First-principles data

We ran r²SCAN+rVV10 with HSE06 band edges on K(Ba) in barium hexachloroplatinate (BaPtCl6) [C2/c] (remark: further charges may be stable) and found that its unpaired electrons (charge 0) is 1 and its unpaired electrons (charge -1) is 0.00.
When the O(P)–H(i) complex in zinc-blende gallium phosphide is calculated with DFT-HSE06, the metastable transition level above valence band (+2/+1) is 0.79 eV, the metastable transition level below conduction band (+2/+1) is 1.45 eV, the metastable transition level above valence band (+1/0) is 0.39 eV and the metastable transition level below conduction band (+1/0) is 1.84 eV.